Simulation summary

compound, symmetry, theory, result
Ba1 Pt1 S1, P6_3/mmc, HSE06 hybrid DFT, calculated band gap 0.00 eV
W3Cr5, P4/mmm, MACE-MPA-0 (machine-learned potential), energy of formation 0.07 eV/atom